Simulation summary

| Formula | Symmetry | Case | Method | Result | observed |
|---|---|---|---|---|---|
| CsCl-type LiAu | Pm-3m | +3% biaxial strain in the (111) plane | DFT (PBEsol) | DOS within ~0.2 eV of E_F 0.233 states/eV per atom; average Fermi velocity 11.18 10⁵ m/s; strain energy E_s 11.65 meV per atom; mean in-plane stress (negative in compression) 4.068 GPa | - |
| niobium carbide | P6₃/mmc | at the lattice parameters of NbN | DFT (PBEsol) | DOS within ~0.2 eV of E_F 0.695 states/eV per atom; average Fermi velocity 4.055 10⁵ m/s; isotropic shear modulus μ (Hill approximation) 160.9 GPa; VRH-averaged elastic modulus E 425.1 GPa; stiffness matrix element C11 568.1 GPa; stiffness matrix element C12 255.8 GPa | unstrained NbC (Fm-3m): shear modulus 182 GPa, Young's modulus 580 GPa |